Calculated properties

methylated a-SiO2 slab modeling SiOCH, bearing 2.8 Si-CH3 groups and 1.4 OH groups per nm², reaction PH2(tBu) → C4H10P* + H* (by P-H scission, with the H going to the surface's O, opening one of the surface's Si-O bonds; PH2(tBu) = (tert-butyl)phosphine), 1.45 nm² slab cell, gas phase at 10 Pa / transition-state theory on ωB97M-V//r²SCAN+rVV10 (remark: r2SCAN+rVV10 missed its lab check on sticking probabilities; one patch of a glass that a learned potential made; the product can fall back, so it assumes a further step that takes 1 s; the slab may have a lower form; with estimated vibrations) / log10(r_net / s⁻¹) per site at 150 °C, competing reactions neglected: -34.2 / log10(r_net / s⁻¹) per site at 250 °C, competing reactions neglected: -30.5 / log10(r_net / s⁻¹) per site at 350 °C, competing reactions neglected: -27.9 / log10(r_net / s⁻¹) per site at 450 °C, competing reactions neglected: -26.0